Computed values

compound  case  method  remark  result
freestanding HfO2 membrane with (001) faces and 6 cation layers, derived from the polar oIII polymorph (Pca2_1)  P along c, 1 Cl⁻ added to the P+ surface and 1 H⁺ to the P− surface per 26 Å²  r2SCAN on r2SCAN+rVV10 geometries  not checked against measurements; rough, as the bare film leaves this phase  E_ads per charge pair put on the faces of the bare film by taking up HCl (negative if favourable) -0.968 eV
aqueous half-reaction [RuO3(OH)(H2O)] + H⁺ + e⁻ ⇌ [RuO(OH)4]  -  ωB97M-V/C-PCM//B3LYP-D4 with no outer waters  the same calculation in ωB97M-V/SMD missed its lab check  standard electrode potential vs SHE 2.04 V
clean (111) surface of copper  reaction MoCp2H2 → MoH(C5H5)2* + H* (MoCp2H2 = bis(cyclopentadienyl)dihydridomolybdenum), lateral cell area: 0.88 nm²  optB88-vdW//r2SCAN+rVV10  not checked against measurements  reaction energy to the adsorbed products, relative to the separated reactants -0.74 eV
Si(100)-(2×1), with one H on each dimer atom  band of the wag of CH2 bonded to two C (one mode per cell) at the reacting site after the step Si-H* + Si(nPr)(OMe)3 → Si-Si(nPr)(OMe)2* + MeOH, 1.2 nm² cell  r2SCAN+rVV10  not checked against measurements; this method's intensities are noisy on Si and Ge, and weak ones by twofold or more; the product may have lower forms  IR intensity per cell with the field normal to the surface 2.3 km/mol